{"compound": "pristine (-111) facet of m-HfO2", "system": "surface Hf atom (bonded to 6 O, and to C of the adsorbate; 0.7 Å below the adsorbate-free surface's top heavy atom) beside the adsorbed product of the step GaEt3 → GaEt2* + Et*, θ = 0.76 nm⁻²", "method": "r2SCAN ΔSCF on r2SCAN+rVV10 geometries", "remark": "its lab check passed, but had no case like this; its calibration, in a metal, may not carry over; the product may have lower forms; less sure for a transition metal in a compound", "Hf 4f7/2 binding energy (referenced to the vacuum level of the adsorbate-free surface, calibrated to one measured line) [eV]": 21.09}
{"compound": "(100)-oriented Si0.5Ge0.5 with a bare surface (tilted dimers, p(2×2) superstructure)", "system": "N atom (bonded to 2 C and Hf; one of 2 alike) of intact adsorbed HfCp(NMe2)3, θ = 0.82 nm⁻²", "method": "r2SCAN+rVV10", "remark": "one random arrangement of the alloy; partly dissociated, with a bond stretched by over 18%; at best metastable, as a reacted form is lower", "shortest N-C bond distance [angstrom]": 1.44, "maximum bond distance r_max(N–C) [angstrom]": 1.45, "d_N-Hf [angstrom]": 2.05, "vertical position with respect to the top non-H surface atom prior to adsorption [angstrom]": 2.3}